Simulation summary

With DFT-r2SCAN, we obtain for FeWTa₁₄ [Cmmm, orthorhombic] a minimum Ta–Fe interatomic distance of 2.73 Å, a minimum Ta–W interatomic distance of 2.74 Å and a nearest-neighbour spacing d(Ta–Ta) of 2.82 Å.

With r²SCAN+rVV10, we obtain for SnTb₂I₂ [R3̄m, rhombohedral] a minimum Tb–Sn interatomic distance of 3.04 Å and a minimum Tb–I interatomic distance of 3.17 Å.

With r²SCAN+rVV10, we obtain for Ba₂Si₂Te₅ [Pna2₁, orthorhombic] a nearest-neighbour spacing d(Si–Si) of 2.37 Å, a minimum Si–Te interatomic distance of 2.50 Å and a minimum Ba–Te interatomic distance of 3.49 Å.

Calculations on Ti₄GaSe₄S₄ [F4̄3m, cubic] with DFT-r2SCAN yield a minimum Ti–S interatomic distance of 2.37 Å and a minimum Ga–Se interatomic distance of 2.40 Å.

Calculations on K4CrO4(NO3)2 [P21/c] with DFT-r2SCAN yield a minimum N–O interatomic distance of 1.25 Å, a minimum Cr–O interatomic distance of 1.64 Å and a minimum K–O interatomic distance of 2.65 Å.

Calculations on TaRuS4 [Pmn21] with r²SCAN+rVV10 yield a minimum Ta–S interatomic distance of 2.35 Å and a minimum Ru–S interatomic distance of 2.39 Å.

With r²SCAN+U, we obtain for Ti₅YSr₄O₁₅ [C2/m, monoclinic] a minimum Ti–O interatomic distance of 1.93 Å, a minimum Y–O interatomic distance of 2.63 Å and a minimum Sr–O interatomic distance of 2.71 Å.

Calculations on Pd₃NiTiZr₂As₄ [Pm, monoclinic] with DFT-r2SCAN yield a minimum Ni–As interatomic distance of 2.37 Å, a minimum Pd–As interatomic distance of 2.46 Å, a minimum Zr–As interatomic distance of 2.60 Å and a minimum Ti–As interatomic distance of 2.66 Å.

With DFT-r2SCAN, we obtain for Fe₂MgY₂ [Cmmm, orthorhombic] a nearest-neighbour spacing d(Fe–Fe) of 2.41 Å, a minimum Y–Fe interatomic distance of 2.94 Å and a minimum Mg–Fe interatomic distance of 2.99 Å.

With r²SCAN+rVV10, we obtain for Sr₃Sb₅ [P1̄, triclinic] a nearest-neighbour spacing d(Sb–Sb) of 2.90 Å and a minimum Sr–Sb interatomic distance of 3.32 Å.

Calculations on MgZr2Mn [P4/mmm] with DFT-r2SCAN yield a minimum Zr–Mn interatomic distance of 2.91 Å and a nearest-neighbour spacing d(Mg–Mg) of 3.05 Å.

Calculations on Pd₄NiMo [P2/m, monoclinic] with DFT-r2SCAN yield a minimum Mo–Pd interatomic distance of 2.60 Å and a minimum Ni–Pd interatomic distance of 2.63 Å.